Simulation summary

crystal; symmetry; measured; functional; bulk elastic modulus [GPa]
Ti₂Se₃S₃; #6; -; r²SCAN+rVV10; 39
LiNiTiO₄ (lithium nickel titanium oxide); #15; -; r²SCAN+U; 133
LiEuSn intermetallic; #62; -; r2SCAN meta-GGA; 35
berndtite (tin disulfide); #164; bulk modulus = 29 GPa (berndtite, single crystal, isothermal, linear P-V fit to 5 GPa, static compression); r²SCAN+rVV10; 36
Li2PtH6; Fm-3m; -; r2SCAN meta-GGA; 33
BaSiO3; C2/c; -; r2SCAN meta-GGA; 69
Sc₆ZrS₈ (scandium zirconium sulfide); #225; -; r2SCAN meta-GGA; 95
Ti5CN4; R-3m; -; r²SCAN+rVV10; 294
SrGa12O19; P63/mmc; -; r²SCAN+rVV10; 203
BiIn₃Te₂ (bismuth indium telluride); #156; -; r²SCAN+rVV10; 27
half-Heusler HfNiSn; F-43m; -; r2SCAN meta-GGA; 138
ilmenite-type zinc metastannate; #148; -; r²SCAN+U; 170
Th4Co3Sb8; P-42m; -; r²SCAN+rVV10; 94
Sc₃Ni₂Zn₃ intermetallic; #63; -; r2SCAN meta-GGA; 95
Sc₄Ga₄O₁₁ (scandium gallium oxide); #1; -; r²SCAN+rVV10; 145
RbGdSe₂ (rubidium gadolinium selenide); #166; -; r2SCAN meta-GGA; 38